Calculated properties

Compound, System, Theory, Remark, Lowest optical phonon at the zone centre (negative if imaginary) [cm⁻¹]
trigonal Se, -2.25% [112̄0] uniaxial strain, MACE-MPA-0+D3(BJ) (machine-learned potential), doubtful: it relaxed to a cell whose proportions differ from the given one's by over 8%, 84.90